First-principles data

interstitial H in amorphous In-Zn-O with an In/Zn atomic ratio of 2/1, 168-atom sample no. 2 by r2SCAN (remark: a learned potential made the glass; not checked against measurements; the RPA puts such levels lower in energy) → E_CBM − ε(+1/-1) for the lowest-energy site at each q (hydride only at q = -1) -1.41 eV
gaseous SiH(OH), name: hydrido(hydroxo)silicon by ωB97M-V//ωB97X-D3(BJ) → Si 3p character of the excess-electron orbital in the relaxed anion 88 %, O 2p character of the excess-electron orbital in the relaxed anion 8 %, proportion of the added electron's orbital lying outside the occupied shells of the free atoms at the optimized anion geometry 5 %, rms radius of the added electron's orbital at the anion equilibrium geometry 2.3 Å
gas-phase reaction SbH2(OMe) → SbH + MeOH by PBE0-D3(BJ) (remark: not checked against measurements; the products need a change of spin) → enthalpy of activation at 298 K (one step) 188.0 kJ mol⁻¹, single-step entropy of the transition state relative to the reactants at 298 K and 1 bar 4 J/(mol K)
amorphous InGaZnO_x (In/Ga/Zn molar ratio 1/1/2), O atom (bonded to 1 In, 1 Ga and 2 Zn; 2.92 Å from the defect) at an O vacancy (charge +2; the missing O was bonded to 1 Ga and 2 Zn; nearest metals Zn at 2.4 Å, Zn at 2.5 Å, Ga at 3.0 Å, Zn at 3.6 Å and Zn at 3.6 Å) by r2SCAN (remark: not checked against measurements; a learned potential made the glass; without the cell's charged background, about 0.2 eV higher per unit of positive charge; with the core hole its sign may differ) → initial-state O 1s core-level shift (CLS) from the mean O binding energy in the defect-free film -0.05 eV, initial-state O 1s core-level shift (CLS) from the same atom's binding energy in the pristine structure 0.46 eV
cobalt disilicide in Fm-3m, cubic, randomly placed Si vacancies, 5.8 per 100 lattice sites, or 9% of the Si sites, atoms at rest, averaged over directions by r2SCAN + Kubo-Greenwood on PBEsol geometries (remark: not checked against measurements) → residual resistivity ρ0 117 μΩ-cm, residual resistivity per unit defect concentration 20 μΩ cm per % of sites
atomic O adsorbed on TiN(111), with a full layer of F in the places of the next N, coverage 1.08 per nm² by rev-vdW-DF2 (remark: an idealized termination; a bond of the surface opens) → shortest O-Ti bond length between adsorbate and surface 1.94 Å
the intermediate in the aqueous cleavage of the Si-C bond of SiF-CH2 at a corner of the cage Si4(CH2)6, whose other corners bear H (a cluster model of SiC) by OH⁻, 3 further explicit waters, etchant at 1 mol/L, associative path; at this point: adduct by B3LYP-D4/C-PCM → internuclear distance of the scissile Si–C bond to the leaving group 1.980 Å, d(Si–O) of the new bond 1.740 Å, angle between the newly bound group and the leaving group at the reaction center 92 degrees
elementary step Al(CH3)3Cl* + TaCl4* → Al(CH3)2Cl* + Ta(CH3)Cl4* on Al-terminated Al3Ta(110) by rev-vdW-DF2 (remark: this method puts whole depositions too far uphill; the program warned about an electronic state) → ΔEr (each adsorbed species calculated separately) 0.18 eV
amorphous SiOₓ with x = 1.75 (modelled as Si40O70), reaction Si-Si + H2O → Si-OH + H-Si of one molecule with one Si-Si bond, at one 2.29 Å bond picked for a low transition state and as typical, with the attacked Si bonded to 3 O and 1 Si, and the leaving Si to 3 O and 1 Si at angles of 100°, 109° and 120° to the bond by r2SCAN on r2SCAN+rVV10 geometries (remark: the same calculation in r2SCAN+rVV10 missed its lab check on reaction energies; the glass is a bond-switching model) → overall reaction energy from the free gas molecule and guest-free glass to the product (negative if downhill) 0.33 eV
gas-phase dissociative ionization e⁻ + SnMeI3 → SnMeI2⁺ + I + 2 e⁻ by PBE0-D3(BJ)//ωB97X-D3(BJ) (remark: not checked against measurements) → reaction threshold energy from thermochemistry at 0 K 9.80 eV
the reaction CNH* → NH* + C* on Si-terminated TiSi(210) (axes b < c < a) by r2SCAN+rVV10//rev-vdW-DF2 (remark: the same calculation in rev-vdW-DF2 missed its lab check) → reaction barrier measured from the adsorbed reactant 1.22 eV
CHCCC adsorbate on the aluminum-terminated (001) face of θ-CuAl2 by rev-vdW-DF2 → minimum adsorbate–surface C–Al distance 1.97 Å, longest C–C bond in the adsorbed species 1.43 Å, C–H bond length in the adsorbate 1.10 Å
Ta(110) with its terrace covered by 0.8 F per nm², etch step *TaOF2 + *F → TaOF3(g) (the Ta is an adatom, and takes F from the terrace), 1.23 nm² cell by r2SCAN+rVV10 (remark: not checked against measurements; a higher saddle may lie on the way) → largest cumulative energy rise from any state to a later one on the reaction and desorption pathway 4.07 eV
InGaZnO4 (space group R3m) doped with 1.4×10²¹ cm⁻³ Nb on 11.1% of the In sites, crystal with Ga and Zn in separate layers, periodic array of neutral dopants, at the undoped r2SCAN lattice, site symmetry m, no spin-orbit coupling by r2SCAN (remark: the same calculation in HSE06 missed its lab check; another form is close in energy, and other methods may prefer it) → ΔEBM (pristine host, rigid-band model, equal electron density) 1.350 eV, rigid-band conductivity effective mass of the pure host at the same free-electron density 0.467 mₑ, ħω_p (unscreened, undoped host in the RBA, equal electron density) 2.01 eV
amorphous InGaZnO4, Ga atom (bonded to 4 O; 3.39 Å from the defect) at interstitial H (charge -1; as a hydroxyl; nearest metals Ga at 2.6 Å, Zn at 2.6 Å, Zn at 2.7 Å, In at 3.0 Å and Ga at 3.2 Å) by r2SCAN (remark: not checked against measurements; a learned potential made the glass; it may ionize in a larger cell; metals trap two of the electrons, and in HSE06 such forms are almost never as stable as charge +1; includes a lasting rearrangement of the glass; without the cell's charged background, about 0.2 eV higher per unit of positive charge; with the core hole its sign may differ) → initial-state Ga 1s core-level shift (CLS) from the mean Ga binding energy in the defect-free film 0.02 eV, initial-state Ga 1s core-level shift (CLS) from the same atom's binding energy in the pristine structure 0.04 eV
gaseous EtCpH, name: 1-ethylcyclopentadiene by ωB97M-V//ωB97X-D3(BJ) → weight of C-centered 2p orbitals in the vertical-ionization hole orbital 95 %, weight of H-centered 1s orbitals in the vertical-ionization hole orbital 4 %, root-mean-square radius of the orbital emptied on vertical ionisation 1.8 Å
aqueous conversion of [Cu(C3H6NO3)(H2O)4]⁺ (octahedral, doublet, ligand bound by 1 amine N and 1 carboxyl O, protonated at alcohol O) to [Cu(C3H6NO3)(H2O)3]⁺ (square pyramidal, doublet, ligand bound by 1 amine N and 1 carboxyl O, protonated at alcohol O), balanced by liquid water; ligand, in any protonation state: L-serinate by PBE0-D3(BJ)/SMD//B3LYP-D4 with no outer waters (remark: not checked against measurements) → ΔG° at 25 °C -2.6 kJ mol⁻¹
non-crystalline Al2O3, reaction Al-O + CH3OH → Al-OCH3 + H-O of one molecule with one Al-O bond, at one 2.08 Å bond picked for a low transition state, with the attacked Al bonded to 5 O, and the leaving O to 3 Al at angles of 88° and 125° to the bond by PBE0-D3(BJ) on r2SCAN+rVV10 geometries (remark: a learned potential made the glass; the attacked bond doesn't fully break) → theoretical Eg (supercell, Γ, product state) 6.28 eV
SiH2(NEt2)2 adsorbed on Si(100)-(2×1), with one F on each dimer atom, coverage 0.42 per nm², intact by RPBE-D3//r2SCAN+rVV10 (remark: not checked against measurements) → adsorption energy, negative when adsorption is favourable -0.46 eV
the gas-phase reaction Rh(Me-amd)(C2H4)2 → Rh(C2H4)2 + Me-amd, Me-amd: N,N'-dimethylacetamidinato by a collision-limit estimate on ωB97M-V//PBE0-D3(BJ) (remark: not checked against measurements; unsure, as CCSD(T) disagrees) → log₁₀ of the upper-bound high-pressure-limit rate coefficient in s⁻¹ at 200 °C -14.0, log₁₀ of the upper-bound high-pressure-limit rate coefficient in s⁻¹ at 300 °C -8.1, log₁₀ of the upper-bound high-pressure-limit rate coefficient in s⁻¹ at 400 °C -3.9
hexagonal lanthanum(III) oxide in P-3m1, trigonal, aluminum-oxygen pair (Al_La–O_i), in its lowest form at each charge by r2SCAN (remark: not checked against measurements) → lowest principal value of the elastic dipole tensor for q = -2, EF = E_VBM (positive = expansive) -1.3 eV, intermediate principal value of the force dipole tensor (elastic dipole, positive for dilation of the crystal) in the -2 charge state, EF at the valence band top 2.1 eV, P_max(q = -2, EF = E_VBM), largest eigenvalue of the elastic dipole tensor (positive = expansion) 3.8 eV
CF3CH2OCF2CHF2 → CHF2CF2OCHCF3 + H (gas phase), parent molecule: 1,1,2,2-tetrafluoroethyl 2,2,2-trifluoroethyl ether by B2GP-PLYP-D3(BJ)//ωB97X-D3(BJ) (remark: not checked against measurements) → dissociation energy at 0 K 4.17 eV
the aqueous cleavage of the Si-N bond of Si(OH)3-NH2 (a cluster model of silicon nitride) by water (helped by NH3), 3 further explicit waters, etchant at 1 mol/L, associative path by ωB97M-V/SMD//B3LYP-D4 (remark: this method missed its lab check) → free energy of the pre-reaction complex with respect to the isolated reactants at 25 °C 27.9 kJ mol⁻¹, activation free energy ΔG‡ from the isolated reactants to TS1 at 25 °C (H transfer with formation of the Si-O bond) 44.3 kJ mol⁻¹, free energy of intermediate 1 (adduct) at 25 °C with respect to the separated reactants 18.5 kJ mol⁻¹, G_rel of intermediate 2 (adduct, 25 °C, reference: reactants at infinite separation) -2.4 kJ mol⁻¹, G_rel of the 3rd TS (Si-N bond-breaking step, T = 25 °C, zero at isolated reactants) 7.7 kJ mol⁻¹, relative free energy of the product complex (PC) at 25 °C, with the sum of the isolated reactants set to zero -35.8 kJ mol⁻¹
cubic aluminium arsenide, titanium interstitial by HSE06 (remark: a lower state may be missing; this method missed its lab check on levels) → zero-phonon energy for electron capture at a centre of charge +2 1.37 eV, structural relaxation energy after a defect of charge +2 captures an electron 0.16 eV, ⟨ħω⟩ (e⁻ capture, initial q = +2) 40 meV, S (Huang–Rhys, lower bound) for e⁻ capture at q = +2 3.9, classical energy barrier to non-radiative electron capture by the defect in charge state +2 2.35 eV, PL peak position for radiative electron capture by the +2 charge state 1.21 eV